formula & symmetry & functional & hole DOS effective mass [m_e] & N_v at 300 K [per cm³] & E(VB) − E(VB−1) [eV] \\
\hline
CdCl₈La₂ & No. 12 & r2SCAN+rVV10 & 9.9 & 7.8e+20 & 0.15 \\